Calculated properties

RPBE gives a (110)-oriented antifluorite lithium sulfide surface (d_slab = 10.1 Å) a conduction band minimum below the vacuum level of 1.23 eV.
DFT (PBEsol) gives a (0001)-oriented rh-indium oxide surface (d_slab = 4.9 Å) an E_vac − E_VBM of 5.65 eV. In the lab, In2O3 (Ia-3) shows an ionisation energy of 8.15 eV.
PBE+D3(BJ) gives Bi4AsSe4Br (C2/m) an average distance between Se and its 3 nearest neighbours of 2.873 Å.
r2SCAN+rVV10 predicts that a neutral tellurium vacancy defect (VTe) in PtTe (R-3m) (in the platinum-rich limit, using a cell of 28 atoms) has a formation energy E_f of 1.68 eV.